Computed values

aluminum nitride (AlN), interstitial Mg, uncharged defects at 1E20/cm3, mean over crystal directions
functional: r2SCAN + T-matrix and Boltzmann transport
remark: this method missed its lab check
lattice thermal conductivity at 200 K: 187 W/(m K)
lattice thermal conductivity at 400 K: 96.1 W/(m K)
lattice thermal conductivity at 600 K: 69.9 W/(m K)

4H-silicon carbide, Al replacing C, 4H, Al on the C(h) site, off-center (interstitial–vacancy-like), q = +4, 1 unpaired electron, 1×10²⁰ cm⁻³, no free-carrier scattering, direction-averaged
functional: HSE06 (partly with r2SCAN force constants) + T-matrix and Boltzmann transport
remark: the same calculation in r2SCAN missed its lab check on dopants that give free carriers; the defect's scattering is probably a little low; leaves out scattering by the defect's spin or reorientation; rough, as its electronic state depends on the k-points
lattice thermal conductivity at 200 K: 185 W/(m K)
lattice thermal conductivity at 400 K: 97.9 W/(m K)
lattice thermal conductivity at 600 K: 72.0 W/(m K)

rhombohedral indium gallium zinc oxide (ZnInGaO₄) (space group R3m, rhombohedral), Mn replacing Ga, 1 × 10²⁰ neutral defects per cm³, each with 4 unpaired electrons, ordered configuration, averaged over crystal directions
functional: r2SCAN + T-matrix and Boltzmann transport
remark: this method missed its lab check; leaves out scattering by the defect's spin or reorientation; the real, disordered material conducts heat much less well
lattice thermal conductivity at 200 K: 40.4 W/(m K)
lattice thermal conductivity at 400 K: 16.4 W/(m K)
lattice thermal conductivity at 600 K: 10.2 W/(m K)

cubic boron arsenide, interstitial Ti, 1 × 10^20 defects per cm^3, each with charge +1 and 3 unpaired electrons, no phonon scattering by free carriers
functional: r2SCAN + T-matrix and Boltzmann transport
remark: this method missed its lab check on dopants that give free carriers; leaves out scattering by the defect's spin or reorientation
lattice thermal conductivity at 200 K: 188 W/(m K)
lattice thermal conductivity at 400 K: 102 W/(m K)
lattice thermal conductivity at 600 K: 77.8 W/(m K)